DFT (PBE) run on ordered W0.8Mo0.2 (Fmmm), -1% isotropic strain within the (100) plane finished: average DOS within approximately ±0.2 eV of the Fermi level = 0.498 states/eV per atom, ΔE vs. the undeformed cell = 5.369 meV per atom, average of the two in-plane principal stresses (tension taken as positive) = -5.226 GPa
r2SCAN meta-GGA run on HfTi2Si3 (Cmmm) finished: average DOS within approximately ±0.2 eV of the Fermi level = 0.517 states/eV per atom
optB88-vdW run on TiW2Ta2 (Cm), -2.4% uniaxial strain along [001] finished: average DOS within approximately ±0.2 eV of the Fermi level = 1.125 states/eV per atom
AM05 run on Mo2Co (Fm-3m), external pressure of 4.5 GPa finished: average DOS within approximately ±0.2 eV of the Fermi level = 1.240 states/eV per atom
DFT-LDA run on Fe2Pb (P63/mmc) finished: average DOS within approximately ±0.2 eV of the Fermi level = 1.108 states/eV per atom, spin polarization around the Fermi energy = -61.17 %, highest spin moment of any atom = 2.496 μB
DFT-LDA run on TiOHCl (Pmm2), -1.6% biaxial strain in the (001) plane finished: average DOS within approximately ±0.2 eV of the Fermi level = 0.573 states/eV per atom, mean carrier speed at the Fermi energy = 1.872 10⁵ m/s, spin polarization around the Fermi energy = -22.84 %, highest spin moment of any atom = 0.222 μB
DFT (PBEsol) run on L12 Pd3Au finished: average DOS within approximately ±0.2 eV of the Fermi level = 1.347 states/eV per atom
DFT (PBE) run on PbHgO2 (Pmma) finished: average DOS within approximately ±0.2 eV of the Fermi level = 0.232 states/eV per atom
LAK run on Hf3Zr2C2N3 (Cm), +1.5% isotropic strain within the (100) plane finished: average DOS within approximately ±0.2 eV of the Fermi level = 0.227 states/eV per atom
SCAN run on Pb2SiC (Pmm2), -3.6% axial strain along [001] at fixed cross-section finished: average DOS within approximately ±0.2 eV of the Fermi level = 0.326 states/eV per atom, mean carrier speed at the Fermi energy = 9.485 10⁵ m/s
DFT (PBE) run on face-centered cubic palladium finished: average DOS within approximately ±0.2 eV of the Fermi level = 2.243 states/eV per atom, mean carrier speed at the Fermi energy = 2.796 10⁵ m/s, modulus of rigidity (Hill average) = 43.73 GPa, E_VRH = 120.8 GPa, C11 = 202.8 GPa, C12 = 153.6 GPa [expt.: shear modulus = 43 GPa (polycrystal), Young's modulus = 123 GPa (polycrystal, conventional grain size), C11 = 234 GPa, C12 = 177.1 GPa (single crystal, 293 K, ultrasonic)]
r2SCAN meta-GGA run on AuAgSn3 (C2), +1.5% [100] uniaxial strain finished: average DOS within approximately ±0.2 eV of the Fermi level = 0.352 states/eV per atom, ΔE vs. the undeformed cell = 0.661 meV per atom, longitudinal stress in uniaxial tension (+) or compression (−) = 0.651 GPa